First-principles data

When an Au_Al center in monoclinic Al₇BN₈ (No. 8) (ordered alloy, Wyckoff position 4b, coordinated by 4 N at an average distance of 1.90 Å) is calculated with G0W0 from r2SCAN + r2SCAN relaxation energies (remark: spin-orbit coupling matters here, and is left out; less sure for a partly filled d or f shell; the host's gap may be too narrow; not converged with the cell's size; not checked against measurements), the charge-state transition level (+2/+1) referenced to the VBM is 0.56 eV and the charge-state transition level (+1/0) referenced to the VBM is 1.79 eV.
When the first transition state in the aqueous cleavage of the Si-O bond of Si(OH)3-OH by NH3 (3 further explicit waters, etchant at 1 mol/L, associative path; at this point: Si-N forms) is calculated with B3LYP-D4/C-PCM, the ∠(forming bond, bond to LG) is 77 degrees.
When an extra C atom in amorphous Ir45Ta55 (in one cell, at the most stable site, with nearby atoms Ta 2.11, Ta 2.14, Ta 2.19, Ta 2.22, Ta 2.34, Ta 2.42 Å away) is calculated with r2SCAN meta-GGA (remark: a learned potential made the glass), the net Bader charge of the carbon atom is -1.90 e, the approximate partial molar volume of carbon (per atom) is 4.5 Å^3 and the greatest distance moved by a host atom (one of the tantalum atoms) is 0.62 Å.
When the reaction CHCHC* → CHC* + CH* on Ru/Si-terminated CsCl-type RuSi(110) precovered with 14.4 Si per nm² (cell cross-section 0.97 nm^2) is calculated with harmonic transition-state theory on rev-vdW-DF2 (remark: this method missed its lab check on clean surfaces' barriers; the surface itself rearranges; an adsorbed state may be short-lived; the barrier may be far too high, as the path may not begin at the reactant's lowest pose; the products may have a lower form, or attract), the log10 of the backward rate constant in site⁻¹ s⁻¹ at 300 °C and unit coverages is -4.0.
When a surface Si atom (bonded to 3 Si, and to Br of the adsorbate; 0.1 Å below the adsorbate-free surface's top heavy atom) beside reacted Br2 (split into 2 × Br (on Si)) on Si(111), with one H on each top Si atom (coverage 0.87 per nm²) is calculated with r2SCAN+rVV10 (remark: other products may be lower), the d_min(Si–Si) is 2.33 Å, the longest Si–Si bond is 2.34 Å and the silicon–bromine bond distance to the adsorbate is 2.25 Å.
When an O atom (bonded to 4 Zn; 3.64 Å from the defect) at an O vacancy holding one H (charge +1; as H on metal; the missing O was bonded to 1 Ga and 3 Zn; nearest metals Ga at 1.7 Å, Zn at 2.2 Å, Zn at 2.3 Å, Zn at 2.6 Å and Zn at 3.4 Å) in amorphous Ga-Zn oxide (Ga:Zn = 1:2) is calculated with LAK on r2SCAN geometries (remark: such values missed their lab check; a learned potential made the glass), the C_Q(¹⁷O) is 2.32 MHz.
We ran r2SCAN+rVV10 on the etch step (*GeH)(*Si)2Si(OH) + HF(g) + HF(g) → (*GeH)(*Si)SiF(OH) + *SiH + HF(g) (HF breaking the Si-Si back bond, with a second HF as the proton's relay) on Si0.5Ge0.5(100), with OH on each dimer's Si and H on its Ge, on alternate sides of the row (at the Si that starts bonded to O at 1.66, Si at 2.35, Si at 2.36 and Ge at 2.47 Å, whose 2.35 Å bond breaks, 1.22 nm² cell) (remark: its k-points omit Γ, so the gap may be too wide; one random arrangement of the alloy) and found that its position of the slab's highest filled level prior to reaction, with the vacuum level set to zero is -4.73 eV, its slab conduction band minimum (CBM) including surface states, relative to vacuum, before reaction is -3.24 eV, its vacuum-referenced energy of the slab's highest occupied state after reaction and desorption of any volatile product is -4.94 eV and its bottom of the slab's unoccupied states relative to vacuum at the end of the step, with any evolved gas removed is -3.30 eV.
We ran r2SCAN meta-GGA on the H-decorated V_O near the interface between HfO₂ and GaN(0001) (depth 0.8 Å in a-HfO₂ from interface 1 with the Ga face (0001) of GaN) (remark: one site in one model; a metastable level in HSE06; includes a wider rearrangement of the stack; the same calculation in HSE06 missed its lab check) and found that its (0/-1) charge transition level above the VBM of GaN is 2.15 eV.